Computed values

1. decomposition of adsorbed HCN to adsorbed CN and adsorbed H on silicon-terminated Mo3Si(110) with 17.7 preadsorbed silicon atoms per square nanometer, surface cell area 1.35 nm²: harmonic transition-state theory on rev-vdW-DF2 (remark: this method missed its lab check on clean surfaces' barriers; the surface itself rearranges; the search may have missed a lower arrangement of the layer; the saddle is mainly another motion than the bond's breaking) log₁₀ of the forward rate constant kf (s⁻¹) at 200 °C -0.8, log₁₀ of the forward rate constant kf (s⁻¹) at 300 °C 2.0, log₁₀ of the forward rate constant kf (s⁻¹) at 400 °C 4.0, common logarithm of the reaction probability per molecule striking the surface from the gas at 300 °C -3.2
2. ordered Mg0.5Zn0.5O in Pmc21, interstitial Cu atom (Cu_i), ordered alloy: r2SCAN with HSE06 band edges (remark: a lower state may be missing; an unsure finite-size correction) ZPL position for electron capture by a center of charge +2 2.99 eV, relaxation energy for electron capture in charge state +2 1.50 eV, emission bandwidth at room temperature for electron capture by a center of charge +2 0.73 eV
3. GaN, Sn–Fe complex (SnGa–FeGa), charge 0, spin 2, about Cs symmetry, nucleus: Ga with 4 N at 1.92 to 1.96 Å, 3.26 Å from the atom with the most spin, mean of 2 alike: DFT-HSE06 (remark: the isotropic part lacks core polarization) isotropic hyperfine parameter a(⁶⁹Ga) 4.45 MHz, dipolar hyperfine coupling T(⁶⁹Ga) (A∥ = A_iso + 2T) 0.61 MHz
4. monoclinic HfO2, Ta–Sn complex (TaHf–SnHf), charge -1, atom: O with 1 Ta at 1.90 Å, 1 Hf at 2.14 Å and 1 Sn at 2.32 Å, 1.9 Å from the defect: PBEsol ΔSCF on r2SCAN geometries (remark: such values missed their lab check) O 1s BE shift referenced to the same crystallographic site in the pristine host -0.01 eV, O 1s binding energy minus its site-averaged value in the defect-free lattice -0.24 eV
5. BN in F-43m, B on N's site, net spin 1 μB at charge +1 and 2 μB at charge 0: DD-r2SCAN (remark: the spin is unsure; such values missed their lab check) structural relaxation energy of the q = +1 state from the atomic positions of the q = 0 state 0.83 eV, HR factor, q = +1, starting at the q = 0 geometry 8.8, effective vibrational energy ħΩ of the charge +1 state along the +1/0 configuration coordinate 86 meV, structural relaxation energy of the q = 0 state from the atomic positions of the q = +1 state 1.36 eV, HR factor, q = 0, starting at the q = +1 geometry 12, effective vibrational energy ħΩ of the charge 0 state along the +1/0 configuration coordinate 112 meV
6. OH-terminated α-cristobalite SiO2(101) with 4.9 OH nm⁻² as single silanols, reaction O-H* + SnMe(NMe2)3 → O-Sn(NMe2)3* + CH4 (first ligand exchange), 1.63 nm² supercell: HSE06-D3(BJ)//r2SCAN+rVV10 with a ωB97M-V cluster correction (remark: not checked against measurements) initial-state adsorption energy ΔE_ads (negative if energetically favourable) -1.34 eV, overall reaction energy ΔE (isolated reactants → isolated products) -1.71 eV, pre-desorption reaction energy E_rxn (vs. separated reactants) -1.86 eV, energy change on desorption of the product molecule (adsorbed → gas) 0.15 eV
7. free-standing HfO2 slab (parent phase: tetragonal P42/nmc, orientation: (101), cation layers: 6), orientation indexed to a 3.6 × 3.6 × 5.2 Å cell, each surface covered with 2 H2O, 2 substitutional La at Hf sites with 1 vacant O site in each 45 Å² lateral cell, dopants in the middle of the slab: r2SCAN+rVV10 (remark: not checked against measurements; the doped film is only metastable; sensitive to the arrangement of H; its sign can depend on which middle layer the dopants took) doping-induced change in the work function difference between faces (initially higher vacuum-level face minus initially lower) -0.64 eV
8. solid Cd(C6H16N2)(hfac)2 (C6H16N2 has SMILES CCN(CC)CCN), molecular crystal, space group Pbca, 8 formula units per primitive cell, an ordered model of a disordered crystal: r2SCAN+rVV10//rev-vdW-DF2 (remark: the same calculation in rev-vdW-DF2 missed its lab check on differences between like compounds) ΔE_sub (static, no vibrations) 183.2 kJ mol⁻¹, enthalpy of sublimation at 298 K, estimated as the static sublimation energy minus 2RT 178.2 kJ mol⁻¹
9. glassy Ga2O3, O atom (bonded to 2 Ga; 2.99 Å from the defect) at an O vacancy holding one H (charge +1; as H on metal; the missing O was bonded to 3 Ga; nearest metals Ga at 1.9 Å, Ga at 2.2 Å, Ga at 2.2 Å, Ga at 3.2 Å and Ga at 3.4 Å): DFT-r2SCAN (remark: such values missed their lab check; a learned potential made the glass) ¹⁷O QCC (C_Q) -5.91 MHz, quadrupolar asymmetry parameter ηQ 0.67
10. the gas-phase insertion CuCl + SiHCl → Cu(SiHCl2): ωB97X-D3(BJ) first reactant's reacting Cu–Cl bond length 2.08 Å, Mayer bond order (MBO) of the reactive Cu–Cl bond in the first reactant 0.94, Hirshfeld partial charge on the Cu atom of the first reactant 0.42 e
11. the reaction Pt(MeCp)(CH3)3(g) + 41/2 O3(g) → Pt(s) + 9 CO2(g) + 11/2 H2(g) + 41/2 O2(g) + 5/2 H2O(g): RPBE//rev-vdW-DF2 (remark: this method missed its lab check, putting depositions too far uphill) reaction energy without zero-point or thermal corrections -71.31 eV, ΔrG at 200 °C, pi = 1 bar for every gas -82.09 eV, ΔrG at 300 °C, pi = 1 bar for every gas -84.22 eV, ΔrG at 400 °C, pi = 1 bar for every gas -86.31 eV
12. AlN, Mg–Ga complex (MgAl–GaAl), charge 0, spin 1/2, about Cs symmetry, nucleus: Al with 4 N at 1.88 to 1.89 Å, 2.89 Å from the atom with the most spin: r2SCAN on HSE06 geometries quadrupole coupling constant CQ(²⁷Al) 1.44 MHz, net unpaired spin inside the atomic Voronoi polyhedron -0.005 electrons